Computed values

1. cubic CdGaPt (F-43m): PET-OMAD-S (machine-learned potential) energy of mixing from PtCd2 and PtGa2 in the Fm-3m structure 65.19 meV/atom